Calculated properties

PBEsol predicts that PbK2I4 [Imma] has a mass density of 4.528 g/cm3, a nearest-neighbor distance averaged over all atoms of 3.296 Å, a lattice parameter a of 9.558 Å, a unit cell dimension b of 13.03 Å, a lattice constant c of 9.341 Å and a mean K-site bond distance (CN = 6) of 3.367 Å.
r2SCAN gives NbLa4Se2S [Fmmm] a mass density of 6.159 g/cm3, a nearest-neighbor distance averaged over all atoms of 2.980 Å, a lattice parameter a of 8.217 Å, a unit cell dimension b of 12.03 Å, a lattice constant c of 18.30 Å and a mean Nb-site bond distance (CN = 6) of 3.024 Å.
r2SCAN predicts that Sn2NaTe3 [Immm] has a mass density of 5.733 g/cm3, a nearest-neighbor distance averaged over all atoms of 3.098 Å, a lattice parameter a of 4.386 Å, a unit cell dimension b of 6.231 Å, a lattice constant c of 13.63 Å and a mean Na-site bond distance (CN = 6) of 3.194 Å.
r2SCAN gives Sn2Cu4SeSTe4 [Cm] a mass density of 5.868 g/cm3, a nearest-neighbor distance averaged over all atoms of 2.455 Å, a lattice parameter a of 7.217 Å, a unit cell dimension b of 12.66 Å, a lattice constant c of 7.215 Å and a cell angle beta (conventional cell) of 107.2 deg.
r2SCAN gives CdNiLa [P-62m] a mass density of 7.787 g/cm3, a nearest-neighbor distance averaged over all atoms of 2.864 Å, a lattice parameter a of 7.549 Å, a lattice constant c of 4.019 Å and a mean Cd-site bond distance (CN = 12) of 3.137 Å.
r2SCAN gives TiCaSeO6 [P312] a mass density of 4.021 g/cm3, a nearest-neighbor distance averaged over all atoms of 1.886 Å, a lattice parameter a of 5.006 Å, a lattice constant c of 5.002 Å and a mean Ti-site bond distance (CN = 6) of 1.958 Å.
PBEsol gives Ru2Te3 [R-3] a mass density of 8.876 g/cm3, a nearest-neighbor distance averaged over all atoms of 2.618 Å, a lattice parameter a of 6.815 Å, a lattice constant c of 16.32 Å and a first-shell ⟨d⟩ at the Ru site of 2.671 Å.
r2SCAN gives RhRbCs2O6 [Fm-3m] ((001)-plane biaxial strain: -1%) a mass density of 4.848 g/cm3, a nearest-neighbor distance averaged over all atoms of 2.210 Å, a shortest Rb nearest-neighbour distance of 2.681 Å, a distance from rubidium to the furthest atom in its first coordination sphere of 2.737 Å and a lattice strain Δd/d0 of the (001) planes of 0.376 %.
r2SCAN predicts that LaVS4 [I41/a] has a mass density of 3.702 g/cm3, a nearest-neighbor distance averaged over all atoms of 2.291 Å, a lattice parameter a of 6.240 Å, a lattice constant c of 14.66 Å and a first-shell ⟨d⟩ at the S site of 2.154 Å.
r²SCAN+D3(BJ) gives AlGaSe2 [P-6m2] a mass density of 4.284 g/cm3, a nearest-neighbor distance averaged over all atoms of 2.443 Å, a lattice parameter a of 3.747 Å, a lattice constant c of 16.23 Å and a mean Se-site bond distance (CN = 3) of 2.449 Å.
r2SCAN predicts that MnB2GeO6 [R-3] (spins alternating (10-10) planes) has a mass density of 4.444 g/cm3 and a nearest-neighbor distance averaged over all atoms of 1.511 Å.
r2SCAN predicts that Co7Fe [Fmmm] has a mass density of 8.894 g/cm3, a nearest-neighbor distance averaged over all atoms of 2.470 Å, a lattice parameter a of 4.980 Å, a unit cell dimension b of 7.035 Å, a lattice constant c of 9.984 Å and a minimum nearest-neighbour distance for Co of 2.465 Å.
rVV10 predicts that ZrSeTe [C2/m] has a mass density of 5.669 g/cm3, a nearest-neighbor distance averaged over all atoms of 2.795 Å, a lattice parameter a of 14.62 Å, a unit cell dimension b of 3.893 Å, a lattice constant c of 6.780 Å and a cell angle beta (conventional cell) of 115.3 deg.
HSE06 gives Ir2TaYSb2 [Pmn21] a mass density of 11.73 g/cm3, a nearest-neighbor distance averaged over all atoms of 2.628 Å, a lattice parameter a of 4.472 Å, a unit cell dimension b of 8.987 Å, a lattice constant c of 6.326 Å and a mean Ta-site bond distance (CN = 4) of 2.633 Å.
r2SCAN predicts that Li2LaYS4 [I-4m2] has a mass density of 3.447 g/cm3, a nearest-neighbor distance averaged over all atoms of 2.760 Å, a lattice parameter a of 5.575 Å, a lattice constant c of 11.47 Å and a mean La-site bond distance (CN = 6) of 2.824 Å.
r²SCAN+D3(BJ) predicts that Mo3NbS2Se6 [P-6m2] has a mass density of 6.302 g/cm3, a nearest-neighbor distance averaged over all atoms of 2.504 Å, a lattice parameter a of 3.305 Å, a lattice constant c of 25.59 Å and a mean Nb-site bond distance (CN = 6) of 2.566 Å.
r2SCAN gives GeBi2Se4 [I-4m2] a mass density of 6.915 g/cm3, a nearest-neighbor distance averaged over all atoms of 2.854 Å, a lattice parameter a of 5.820 Å, a lattice constant c of 11.43 Å and a first-shell ⟨d⟩ at the Se site of 2.901 Å.
r2SCAN gives Ag4ZrTe4 [I-42m] a mass density of 6.269 g/cm3, a nearest-neighbor distance averaged over all atoms of 2.780 Å, a lattice parameter a of 6.489 Å, a lattice constant c of 13.00 Å and a mean Zr-site bond distance (CN = 4) of 2.795 Å.
rev-vdW-DF2 predicts that GaSnAgF6 [P3] has a mass density of 5.537 g/cm3, a nearest-neighbor distance averaged over all atoms of 2.047 Å, a lattice parameter a of 5.641 Å, a lattice constant c of 4.464 Å and a mean Ag-site bond distance (CN = 9) of 2.728 Å.
r²SCAN+rVV10 gives Re2Ta2STe7 [P3m1] a mass density of 8.999 g/cm3, a nearest-neighbor distance averaged over all atoms of 2.693 Å, a lattice parameter a of 3.609 Å, a lattice constant c of 27.16 Å and a first-shell ⟨d⟩ at the Ta site of 2.690 Å.
r2SCAN predicts that Cd4Mn6TeS3Se6 [Pm] (spins alternating (010) planes) has a mass density of 4.707 g/cm3 and a nearest-neighbor distance averaged over all atoms of 2.510 Å.
HSE06 predicts that InGa2ScN4 [Pmm2] has a mass density of 5.628 g/cm3, a nearest-neighbor distance averaged over all atoms of 2.009 Å, a lattice parameter a of 3.328 Å, a unit cell dimension b of 6.611 Å, a lattice constant c of 4.764 Å and a mean In-site bond distance (CN = 4) of 2.138 Å.
r2SCAN gives VSi2 [Pnma] a mass density of 4.422 g/cm3, a nearest-neighbor distance averaged over all atoms of 2.442 Å, a lattice parameter a of 5.993 Å, a unit cell dimension b of 3.232 Å, a lattice constant c of 8.307 Å and a mean V-site bond distance (CN = 9) of 2.555 Å. When VSi2 (CrSi2 type, P6222) is measured, the density is 4.71 g/cm³ (X-ray).
r2SCAN gives Ni2Pt3Fe [P1] (P1 ordered phase) a mass density of 15.56 g/cm3, a nearest-neighbor distance averaged over all atoms of 2.561 Å, a lattice parameter a of 5.401 Å, a unit cell dimension b of 5.955 Å and a lattice constant c of 5.974 Å.
r2SCAN predicts that Cu2ZnIn2Se5 [Cm] has a mass density of 5.602 g/cm3, a nearest-neighbor distance averaged over all atoms of 2.454 Å, a lattice parameter a of 21.27 Å, a unit cell dimension b of 4.104 Å, a lattice constant c of 5.762 Å and a cell angle beta (conventional cell) of 105.7 deg.
HSE06 predicts that Sc2Mg3O6 [R3m] has a mass density of 3.215 g/cm3, a nearest-neighbor distance averaged over all atoms of 1.982 Å, a lattice parameter a of 3.350 Å, a lattice constant c of 41.26 Å and a first-shell ⟨d⟩ at the Sc site of 2.097 Å.
r2SCAN predicts that Y3MnO [P4/mbm] has a mass density of 5.199 g/cm3, a nearest-neighbor distance averaged over all atoms of 2.543 Å, a lattice parameter a of 6.635 Å, a lattice constant c of 4.899 Å and a mean Mn-site bond distance (CN = 8) of 3.204 Å.
HSE06+D3 gives Si8H19AlCl2N2 [P21] a mass density of 1.272 g/cm3, a nearest-neighbor distance averaged over all atoms of 1.558 Å, a lattice parameter a of 8.661 Å, a unit cell dimension b of 10.75 Å, a lattice constant c of 11.00 Å and a cell angle beta (conventional cell) of 109.5 deg.
r2SCAN predicts that Ni2CuSn [Fm-3m] (+2% uniaxial strain along [110]) has a mass density of 9.596 g/cm3, a nearest-neighbor distance averaged over all atoms of 2.561 Å, a shortest Sn nearest-neighbour distance of 2.563 Å, a distance from tin to the furthest atom in its first coordination sphere of 2.567 Å and an average strain perpendicular to the loading direction of -0.868 %.
r2SCAN predicts that LiPtLa2 [Pmc21] has a mass density of 7.493 g/cm3, a nearest-neighbor distance averaged over all atoms of 2.871 Å, a lattice parameter a of 4.658 Å, a unit cell dimension b of 6.252 Å, a lattice constant c of 7.303 Å and a mean Li-site bond distance (CN = 9) of 3.127 Å.
PBEsol gives BiTl4Hg4Cs4Sb3 [R3m] (remark: doubtful: the cell's symmetry or starting geometry may have kept it from a lower structure) a mass density of 7.416 g/cm3, a nearest-neighbor distance averaged over all atoms of 3.251 Å, a lattice parameter a of 10.40 Å, a lattice constant c of 19.54 Å and a first-shell ⟨d⟩ at the Hg site of 3.172 Å.
rev-vdW-DF2 predicts that FeGe2F6 [P-1] has a mass density of 3.688 g/cm3, a nearest-neighbor distance averaged over all atoms of 1.917 Å, a lattice parameter a of 5.098 Å, a unit cell dimension b of 5.120 Å, a lattice constant c of 5.905 Å and a mean Fe-site bond distance (CN = 4) of 2.062 Å.